{"formula": "rhombohedral Mg2AsI", "sg": "R3m", "case": "(11-20) surface, film thickness 6.6 Å", "xc": "HSE06", "remark": "doubtful: the cell's symmetry or starting geometry may have kept it from a lower structure", "calculated band gap [eV]": 2.00}
{"formula": "orthorhombic KCuS2", "sg": "Cmcm", "case": "(100) surface, film thickness 5.4 Å", "xc": "PBEsol", "calculated band gap [eV]": 0.86}
{"formula": "tetragonal GaAl2As3", "sg": "I-4m2", "case": "(100) surface, film thickness 6.0 Å", "xc": "r²SCAN", "calculated band gap [eV]": 0.50}
{"formula": "hcp silver", "case": "(0001) surface, film thickness 4.8 Å", "xc": "SCC-DFTB (tight binding)", "calculated band gap [eV]": 0.00, "observed": "bulk Ag (phase not stated): band gap = 0 eV (a metal, no gap)"}
{"formula": "chalcopyrite BeSiAs2", "sg": "I-42d", "xc": "HSE06@PBE", "calculated band gap [eV]": 1.67}
{"formula": "orthorhombic Na2Se3 (sodium triselenide)", "sg": "Cmc2_1", "xc": "HSE03", "calculated band gap [eV]": 1.12}
{"formula": "orthorhombic lead(II) oxide", "xc": "HSEsol", "calculated band gap [eV]": 2.88, "observed": "band gap = 2.8 eV (massicot)"}
{"formula": "rock salt germanium telluride", "case": "(100) surface, film thickness 6.0 Å", "xc": "PBEsol", "remark": "doubtful: the cells may differ in a second way, such as a distortion that only some of them made, so their differences needn't come from the stated change", "calculated band gap [eV]": 0.55, "observed": "bulk GeTe (R3m): optical gap = 0.8 eV (crystalline, approximate absorption edge, probably Burstein-shifted above the true gap)"}